Relaxed structures from a DFT study of a free-standing (001) film of 6 cation layers cut from β (C2/m) Ga2O3; indexed on a 12.2 × 3.0 × 5.8 Å cell, 2×1 cell, with 5 H2O taken up on each face per 37 Å² cell

They can include metastable forms, forms that only their symmetry keeps from distorting, and reference structures, such as a clean host or a free molecule. Many lattices were held, and may come from another functional. Learned potentials proposed many of the starting structures, and made any amorphous part.

A film (24 Ga, 20 H and 46 O atoms), relaxed in r2SCAN+rVV10:
90
Lattice="6.0842 0 0 1.521 6.1232 0 0 0 36.5" pbc="T T F"
O 1.396 3.213 6.991
H 6.734 3.813 7.179
H 2.485 4.276 7.566
H 1.329 2.527 7.679
H 4.795 4.912 7.996
O 3.128 4.808 8.124
O 5.769 4.968 8.154
H 2.846 5.737 8.226
H 5.951 5.918 8.334
H 2.556 1.491 8.951
H 5.138 1.997 8.97
O 1.611 1.302 9.113
O 4.469 1.333 9.176
H 3.055 4.063 9.572
H 6.03 4.14 9.577
O 6.071 3.633 10.436
O 3.045 3.637 10.474
Ga 1.531 0.824 10.881
Ga 4.57 0.821 10.936
O 1.533 5.927 11.139
O 4.574 5.929 11.185
Ga 1.518 4.034 11.575
Ga 4.561 4.044 11.596
O 1.516 2.127 12.248
O 4.571 2.135 12.272
O 3.041 4.195 12.981
O 6.091 4.201 12.969
Ga 3.043 2.3 13.652
Ga 6.088 2.297 13.65
O 3.043 0.392 13.984
O 6.084 0.388 13.973
Ga 3.042 5.525 14.288
Ga 6.085 5.523 14.288
O 1.522 2.665 14.812
O 4.567 2.67 14.815
O 3.043 5.045 16.059
O 6.085 5.043 16.058
Ga 1.522 2.195 16.587
Ga 4.564 2.197 16.588
O 3.043 1.197 16.877
O 6.085 1.196 16.876
Ga 1.522 5.413 17.216
Ga 4.564 5.414 17.215
O 1.522 3.523 17.903
O 4.564 3.523 17.904
O 3.043 5.582 18.611
O 6.086 5.582 18.61
Ga 3.044 3.692 19.298
Ga 6.086 3.692 19.299
O 3.044 1.785 19.638
O 6.085 1.784 19.636
Ga 1.523 0.787 19.927
Ga 4.564 0.786 19.927
O 1.523 4.057 20.456
O 4.564 4.06 20.457
O 1.524 0.313 21.701
O 4.563 0.308 21.698
Ga 1.522 3.574 22.226
Ga 4.564 3.575 22.225
O 3.044 2.587 22.54
O 6.085 2.583 22.529
Ga 3.042 0.678 22.863
Ga 6.087 0.675 22.861
O 1.526 4.903 23.531
O 4.559 4.897 23.543
O 4.559 0.839 24.24
O 1.53 0.846 24.264
Ga 3.049 5.064 24.938
Ga 6.089 5.053 24.914
O 6.081 3.167 25.326
O 3.038 3.169 25.372
Ga 1.519 2.15 25.629
Ga 4.565 2.152 25.575
O 1.521 5.458 26.037
O 4.581 5.463 26.076
H 1.51 5.029 26.938
H 4.622 4.952 26.933
O 4.663 1.634 27.332
O 1.437 1.668 27.396
H 3.995 0.968 27.534
H 0.491 1.478 27.556
H 4.701 3.171 28.174
H 1.72 3.353 28.281
O 4.883 4.121 28.353
O 1.438 4.282 28.382
H 5.857 4.177 28.511
H 1.718 0.44 28.82
H 2.082 4.815 28.939
H 3.918 5.278 29.324
O 3.171 5.878 29.509
